Calculated properties

formula, symmetry, system, theory, longest Si bond length in the first coordination shell [angstrom], out-of-plane strain normal to (001) [%]
GeSiO₄, #65, +0.8% biaxial strain in the (001) plane, PBEsol, 1.818, -0.446